DFT results

adsorbate-free Si(001)-2×1 with SB steps in the rebonded configuration, reaction Si2H6(g) → Si2H5* + H* (dissociative adsorption) at the two atoms of the upper terrace's last dimer (bare Si and bare Si), surface supercell of 4.73 nm² by transition-state theory on rev-vdW-DF2//r2SCAN+rVV10 (remark: r2SCAN+rVV10 missed its lab check on barriers; the steps were kept buckled, though a level form with spins is lower in some methods) -> base-10 logarithm of the per-site rate (s⁻¹, per free site) of barrier crossing from the gas at 1 Torr and 400 °C 2.7, base-10 logarithm of the per-site rate (s⁻¹, per free site) of barrier crossing from the gas at 1 Torr and 600 °C 2.5, base-10 logarithm of the per-site rate (s⁻¹, per free site) of barrier crossing from the gas at 1 Torr and 800 °C 2.4, base-10 logarithm of the per-site rate (s⁻¹, per free site) of barrier crossing from the gas at 1 Torr and 1000 °C 2.3, log10(k/s⁻¹) from the adsorbed state at 400 °C 9.0, log10(k/s⁻¹) from the adsorbed state at 600 °C 9.6